BN, free-standing 2D crystal, biaxially strained in plane by +2.4%
functional: PBEsol
VBM depth below vacuum: 5.99 eV

AlN, sheet
functional: PBEsol
VBM depth below vacuum: 5.42 eV

WMoSe4, sheet, on the lattice of WMoS4
functional: r²SCAN+rVV10
VBM depth below vacuum: 5.29 eV

Ge2MoCrTe6, sheet, +0.5% uniaxial strain in its plane, at right angles to a shortest lattice vector
functional: PBE
VBM depth below vacuum: 5.04 eV

Ga$_4$SeS$_3$, free-standing 2D crystal
functional: r²SCAN
remark: doubtful
VBM depth below vacuum: 6.35 eV

MoS2, sheet, +2.4% biaxial strain in its plane
functional: RPBE
VBM depth below vacuum: 5.59 eV

Ga$_2$SeS, free-standing 2D crystal, biaxially strained in plane by +1%
functional: LDA
remark: doubtful
VBM depth below vacuum: 6.29 eV

GeTe, free-standing 2D crystal
functional: WC
VBM depth below vacuum: 4.31 eV

HfZrSe$_6$, free-standing 2D crystal, biaxially strained in plane by +2%
functional: PBEsol
remark: doubtful
VBM depth below vacuum: 5.37 eV

In$_3$Al$_2$GaSe$_4$Te$_2$, free-standing 2D crystal, +3% uniaxial strain along the shortest lattice vector
functional: PBE+D4
VBM depth below vacuum: 5.71 eV

MgSc$_2$Se$_4$, free-standing 2D crystal
functional: PBE
VBM depth below vacuum: 5.72 eV

BiSbSe$_2$Te, free-standing 2D crystal
functional: PBE
VBM depth below vacuum: 5.52 eV